Simulation summary

formula & symmetry & measured & method & result \\
\hline
C$_{16}$H$_{20}$S$_2$Si$_2$ & P2$_1$/c & - & r2SCAN+rVV10 shifted to the HSE06 gap & Abbe coefficient 5.5 \\
Ru$_2$Ge$_3$ & Pbcn & band gap 0.52 eV (low-temperature, thermal gap), band gap 0.52 eV (orthorhombic, resistivity vs temperature) & GW (G0W0 from r2SCAN) & computed minimum direct energy gap 0.69 eV; computed band gap in the presence of spin-orbit coupling 0.69 eV; computed smallest same-k valence-to-conduction gap with SOC 0.69 eV \\